DFT results

Within transition-state theory on optB88-vdW//r2SCAN+rVV10, the reaction Mo(cht)(CO)3 → Mo(cht)(CO)2* + CO* (and then CO leaves to the gas; Mo(cht)(CO)3 = tricarbonyl(cycloheptatriene)molybdenum) at a full inhibitor layer of pyridine (bound by pyridine → C5H4N* + ½ H2; 4.5 per nm²), less one molecule per cell, on bare TiN(100) (1.78 nm² cell, gas at 10 Pa) (remark: not checked against measurements; a spectator ligand has slipped on or left its metal; an unconfirmed saddle; its electronic state is in doubt; with estimated vibrations) is found to have a log10 of the net rate per site in s⁻¹, ignoring competing reactions (150 °C) of -16.1, a log10 of the net rate per site in s⁻¹, ignoring competing reactions (250 °C) of -13.7 and a log10 of the net rate per site in s⁻¹, ignoring competing reactions (350 °C) of -12.0.

The reaction MoOCl4 → MoOCl3* + Cl* (opening one of the surface's Si-O bonds) on amorphous SiO$_{2}$ surface with 4.1 F atoms per nm² (A = 1.45 nm², P = 10 Pa) was studied in transition-state theory on r2SCAN+rVV10 (remark: this method missed its lab check on sticking probabilities; a higher saddle may lie on the way; one patch of a glass that a learned potential made; the product can fall back, so it assumes a further step that takes 1 s; the product may have a lower form; the slab has a lower form; with estimated vibrations), where its log10 of the net rate per site in s⁻¹, ignoring competing reactions (150 °C) equals -9.1, its log10 of the net rate per site in s⁻¹, ignoring competing reactions (250 °C) equals -9.6, its log10 of the net rate per site in s⁻¹, ignoring competing reactions (350 °C) equals -10.3 and its log10 of the net rate per site in s⁻¹, ignoring competing reactions (450 °C) equals -10.8.

Within transition-state theory on rev-vdW-DF2//r2SCAN+rVV10, the reaction O-H* + Ru(EtCp)(dmpd) → O-Ru(dmpd)* + EtCpH (Ru(EtCp)(dmpd) = (2,4-dimethylpentadienyl)(ethylcyclopentadienyl)ruthenium) on OH/NH-covered β-Si$_{3}$N$_{4}$(0001), with 6.0 OH nm⁻² and 6.0 NH nm⁻² (A = 1.50 nm², P = 10 Pa) (remark: this method missed its lab check on sticking probabilities; the slab has a lower form) is found to have a log10 of the net rate per site in s⁻¹, ignoring competing reactions (150 °C) of -13.0, a log10 of the net rate per site in s⁻¹, ignoring competing reactions (250 °C) of -9.6, a log10 of the net rate per site in s⁻¹, ignoring competing reactions (350 °C) of -7.7 and a log10 of the net rate per site in s⁻¹, ignoring competing reactions (450 °C) of -6.7.

Within transition-state theory on optB88-vdW//r2SCAN+rVV10, the reaction Ru(tmm)(CO)3 → Ru(tmm)(CO)2* + CO* (Ru(tmm)(CO)3 = tricarbonyl(trimethylenemethane)ruthenium) at a full inhibitor layer of (dimethylamino)trimethylsilane (bound by SiMe3(NMe2) → SiC5H14N* + H*; 2.7 per nm²), less one molecule per cell, on clean CoSi$_{2}$(111) terminated by a Si-Co-Si trilayer (A = 1.10 nm², P = 10 Pa) (remark: not checked against measurements; from a constrained structure, not a true saddle; the top may be a constrained point on the way into the layer; with estimated vibrations) is found to have a log10 of the net rate per site in s⁻¹, ignoring competing reactions (150 °C) of -8.2, a log10 of the net rate per site in s⁻¹, ignoring competing reactions (250 °C) of -7.0 and a log10 of the net rate per site in s⁻¹, ignoring competing reactions (350 °C) of -6.1.